First-principles data

According to PBEsol, Br at the Σ3 (111)[1-10] symmetric tilt grain boundary in bcc Mo (one solute atom per 0.69 nm²) (remark: only its sign in r2SCAN was checked against measurements) has a ΔW_sep per solute atom (Rice-Wang), solute at the most stable site of either fracture surface, negative for embrittlement of -4.70 eV.